Computed values

TiO2 [P3221], +2.4% biaxial strain in the (11-20) plane / PBEsol / total (electronic + ionic) dielectric constant: 8.5; vs experiment: unstrained TiO2 (rutile, P42/mnm): static permittivity = 85 (ceramic)
BaBF₄I [F-43m, cubic] / PET-MAD-S 1.6 (machine-learned potential) (remark: doubtful: the cell is unstable against strain in DFT) / single-crystal elastic constant C11: 15.98 GPa / single-crystal elastic constant C12: 36.02 GPa / single-crystal elastic constant C44: -29.07 GPa